Computed values

Cs$_3$(B$_{12}$H$_{12}$)Cl (R$\bar{3}$m, #166), mobile holes (h⁺)
functional: r²SCAN + spin-orbit coupling
thermopower S with 1e+18 carriers/cm³ at 600 K: 811 μV K⁻¹
thermopower S with 1e+19 carriers/cm³ at 600 K: 613 μV K⁻¹
thermopower S with 1e+20 carriers/cm³ at 600 K: 414 μV K⁻¹
thermopower S with 1e+21 carriers/cm³ at 600 K: 213 μV K⁻¹

Pd$_2$P$_2$O$_7$ (C2/c, #15), conduction-band electrons
functional: HSE06 + spin-orbit coupling
thermopower S with 1e+18 carriers/cm³ at 600 K: -717 μV K⁻¹
thermopower S with 1e+19 carriers/cm³ at 600 K: -519 μV K⁻¹
thermopower S with 1e+20 carriers/cm³ at 600 K: -324 μV K⁻¹
thermopower S with 1e+21 carriers/cm³ at 600 K: -147 μV K⁻¹

K$_2$PtC$_2$ (potassium platinum carbide) (P$\bar{3}$m1, #164), mobile holes (h⁺)
functional: HSE06 + spin-orbit coupling
thermopower S with 1e+18 carriers/cm³ at 600 K: 730 μV K⁻¹
thermopower S with 1e+19 carriers/cm³ at 600 K: 531 μV K⁻¹
thermopower S with 1e+20 carriers/cm³ at 600 K: 332 μV K⁻¹
thermopower S with 1e+21 carriers/cm³ at 600 K: 124 μV K⁻¹

Ba$_2$Ta$_2$O$_7$ (barium tantalum oxide) (Imma, #74), conduction-band electrons
functional: HSE06 + spin-orbit coupling
thermopower S with 1e+18 carriers/cm³ at 600 K: -555 μV K⁻¹
thermopower S with 1e+19 carriers/cm³ at 600 K: -360 μV K⁻¹
thermopower S with 1e+20 carriers/cm³ at 600 K: -184 μV K⁻¹
thermopower S with 1e+21 carriers/cm³ at 600 K: -77 μV K⁻¹

Cd$_4$TeSe$_2$S (I$\bar{4}$2m, #121), mobile holes (h⁺)
functional: r²SCAN + spin-orbit coupling
remark: The undoped crystal's own electrons and holes change the coefficient by 10 μV/K or more up to 10¹⁸ per cm³ at 900 K, and the second set's often at heavier doping and lower temperature too. Those values hang on the gap, and on giving electrons and holes the same relaxation time. r2SCAN usually makes a gap too narrow. HSE06 gives these bands a gap of 1.43 eV
thermopower S with 1e+18 carriers/cm³ at 600 K: 610 μV K⁻¹
thermopower S with 1e+19 carriers/cm³ at 600 K: 413 μV K⁻¹
thermopower S with 1e+20 carriers/cm³ at 600 K: 229 μV K⁻¹
thermopower S with 1e+21 carriers/cm³ at 600 K: 92 μV K⁻¹

calcite-type AlBO$_3$, conduction-band electrons
functional: HSE06 + spin-orbit coupling
thermopower S with 1e+18 carriers/cm³ at 600 K: -632 μV K⁻¹
thermopower S with 1e+19 carriers/cm³ at 600 K: -434 μV K⁻¹
thermopower S with 1e+20 carriers/cm³ at 600 K: -241 μV K⁻¹
thermopower S with 1e+21 carriers/cm³ at 600 K: -83 μV K⁻¹

BaSrInNbO$_6$ (F$\bar{4}$3m, #216), mobile holes (h⁺)
functional: HSE06 + spin-orbit coupling
thermopower S with 1e+18 carriers/cm³ at 600 K: 817 μV K⁻¹
thermopower S with 1e+19 carriers/cm³ at 600 K: 618 μV K⁻¹
thermopower S with 1e+20 carriers/cm³ at 600 K: 420 μV K⁻¹
thermopower S with 1e+21 carriers/cm³ at 600 K: 226 μV K⁻¹

BaSrTi2O6 (I4mm), holes
functional: HSE06 + spin-orbit coupling
thermopower S with 1e+18 carriers/cm³ at 600 K: 724 μV K⁻¹
thermopower S with 1e+19 carriers/cm³ at 600 K: 526 μV K⁻¹
thermopower S with 1e+20 carriers/cm³ at 600 K: 330 μV K⁻¹
thermopower S with 1e+21 carriers/cm³ at 600 K: 158 μV K⁻¹

Ba$_8$SrB$_6$N$_{12}$ (Pm$\bar{3}$m, #221), mobile holes (h⁺)
functional: HSE06 + spin-orbit coupling
thermopower S with 1e+18 carriers/cm³ at 600 K: 734 μV K⁻¹
thermopower S with 1e+19 carriers/cm³ at 600 K: 536 μV K⁻¹
thermopower S with 1e+20 carriers/cm³ at 600 K: 340 μV K⁻¹
thermopower S with 1e+21 carriers/cm³ at 600 K: 162 μV K⁻¹

ZrCl (zirconium chloride) (R$\bar{3}$m, #166), conduction-band electrons
functional: r²SCAN + spin-orbit coupling
remark: The undoped crystal's own electrons and holes change the coefficient by 10 μV/K or more up to 10²¹ per cm³ at 300 K, up to 10²¹ at 600 K and up to 10²¹ at 900 K, and the second set's often at heavier doping and lower temperature too. Those values hang on the overlap, and on giving electrons and holes the same relaxation time. r2SCAN can close a real gap. HSE06 gives these bands no gap
thermopower S with 1e+18 carriers/cm³ at 600 K: -44 μV K⁻¹
thermopower S with 1e+19 carriers/cm³ at 600 K: -44 μV K⁻¹
thermopower S with 1e+20 carriers/cm³ at 600 K: -49 μV K⁻¹
thermopower S with 1e+21 carriers/cm³ at 600 K: -70 μV K⁻¹

Ag$_2$PtF$_6$ (silver platinum fluoride) (R$\bar{3}$, #148), conduction-band electrons
functional: HSE06 + spin-orbit coupling
thermopower S with 1e+18 carriers/cm³ at 600 K: -820 μV K⁻¹
thermopower S with 1e+19 carriers/cm³ at 600 K: -622 μV K⁻¹
thermopower S with 1e+20 carriers/cm³ at 600 K: -423 μV K⁻¹
thermopower S with 1e+21 carriers/cm³ at 600 K: -224 μV K⁻¹

YScO$_3$ (yttrium scandium oxide) (Imma, #74), mobile holes (h⁺)
functional: HSE06 + spin-orbit coupling
thermopower S with 1e+18 carriers/cm³ at 600 K: 630 μV K⁻¹
thermopower S with 1e+19 carriers/cm³ at 600 K: 432 μV K⁻¹
thermopower S with 1e+20 carriers/cm³ at 600 K: 242 μV K⁻¹
thermopower S with 1e+21 carriers/cm³ at 600 K: 99 μV K⁻¹

LaCuZnP$_2$ (lanthanum copper zinc phosphide) (P3m1, #156), mobile holes (h⁺)
functional: HSE06 + spin-orbit coupling
thermopower S with 1e+18 carriers/cm³ at 600 K: 342 μV K⁻¹
thermopower S with 1e+19 carriers/cm³ at 600 K: 349 μV K⁻¹
thermopower S with 1e+20 carriers/cm³ at 600 K: 180 μV K⁻¹
thermopower S with 1e+21 carriers/cm³ at 600 K: 74 μV K⁻¹

Zn$_2$InTaN$_4$ (zinc indium tantalum nitride) (Pmn2$_1$, #31), mobile holes (h⁺)
functional: r²SCAN + spin-orbit coupling
thermopower S with 1e+18 carriers/cm³ at 600 K: 673 μV K⁻¹
thermopower S with 1e+19 carriers/cm³ at 600 K: 476 μV K⁻¹
thermopower S with 1e+20 carriers/cm³ at 600 K: 286 μV K⁻¹
thermopower S with 1e+21 carriers/cm³ at 600 K: 134 μV K⁻¹

AgPSe$_3$ (C2/m, #12), conduction-band electrons
functional: r²SCAN + spin-orbit coupling
remark: The undoped crystal's own electrons and holes change the coefficient by 10 μV/K or more up to 10¹⁹ per cm³ at 900 K, and the second set's often at heavier doping and lower temperature too. Those values hang on the gap, and on giving electrons and holes the same relaxation time. r2SCAN usually makes a gap too narrow. HSE06 gives these bands a gap of 1.53 eV
thermopower S with 1e+18 carriers/cm³ at 600 K: -686 μV K⁻¹
thermopower S with 1e+19 carriers/cm³ at 600 K: -489 μV K⁻¹
thermopower S with 1e+20 carriers/cm³ at 600 K: -297 μV K⁻¹
thermopower S with 1e+21 carriers/cm³ at 600 K: -126 μV K⁻¹

Ag6MgF8 (R-3), holes
functional: r²SCAN + spin-orbit coupling
remark: The undoped crystal's own electrons and holes change the coefficient by 10 μV/K or more up to 10¹⁸ per cm³ at 600 K and up to 10²⁰ at 900 K, and the second set's often at heavier doping and lower temperature too. Those values, of which some even have their sign reversed, hang on the gap, and on giving electrons and holes the same relaxation time. r2SCAN usually makes a gap too narrow. HSE06 gives these bands a gap of 2.28 eV; The holes are so heavy that they may hop rather than move in bands, which the calculation assumes
thermopower S with 1e+18 carriers/cm³ at 600 K: 614 μV K⁻¹
thermopower S with 1e+19 carriers/cm³ at 600 K: 693 μV K⁻¹
thermopower S with 1e+20 carriers/cm³ at 600 K: 498 μV K⁻¹
thermopower S with 1e+21 carriers/cm³ at 600 K: 299 μV K⁻¹